Simulation summary

crystal & space group & case & method & energy in LDA above the mixture of its competing phases [meV per atom] \\
\hline
Dy5Pd2Bi & I4/mcm, no. 140 & compare: mixture & LDA against the same mixture & 6 \\
YPd2Bi & Fm-3m, no. 225 & compare: mixture & LDA against the same mixture & 96 \\
TiNb5B6S6 & P31m, no. 157 & compare: mixture & LDA against the same mixture & 30 \\
SrYS2 & R-3m, no. 166 & compare: mixture & LDA against the same mixture & 14 \\